Computed values

bare, unpassivated (100) TiN, C atom (in C2F3O2; bonded to 3 F and C) of reacted CF3COOH (split into C2F3O2 (on Ti) and H (on N)), adsorption density 0.86 nm⁻² / r2SCAN ΔSCF on r2SCAN+rVV10 geometries (remark: its lab check passed, but had no case like this; other products may be lower; a charge-transfer final state, so the main line may lie higher) / Fermi-referenced C 1s XPS binding energy calibrated to a single measured peak: 292.58 eV
gas-phase reaction cymene → cyclo[C(CH3)CHCHC(CHCH3)CHCH] + CH3, cymene: p-cymene / a collision-limit estimate on CCSD(T)//PBE0-D3(BJ) with Lindemann falloff (remark: not checked against measurements) / log10 of an upper bound on the rate constant in s⁻¹ at 300 °C, in 100 Pa of N2: -10.0
low-density a-InGaZnO4 model with ρ = 5.24 g·cm⁻³, O atom (bonded to 1 Ga and 3 Zn; 3.86 Å from the defect) at interstitial H (charge -1; as H on metal; nearest metals Zn at 1.8 Å, In at 1.9 Å, Zn at 2.7 Å, Ga at 2.7 Å and In at 2.8 Å) / DFT (r2SCAN) (remark: such values missed their lab check; a learned potential made the glass; usually not the lowest form at this charge; includes a lasting rearrangement of the glass) / C_Q(¹⁷O): -2.96 MHz / EFG asymmetry parameter η: 0.68
TiO2 in the rutile structure with Ti partially replaced by Zn and W (1 and 1, respectively, in 8 formula units), most stable ordering identified (Cm), optimized at zero stress, undistorted rutile axes labeled so that a ≤ b / DFT (LDA) (remark: not checked against measurements; functionals give different space groups; the cell is polar, so this may be a frozen ferroelectric's response; undoped rutile TiO2 comes out much too soft; includes local shifts around the defects) / formal-charge ionic polarization: 8.7 μC cm⁻²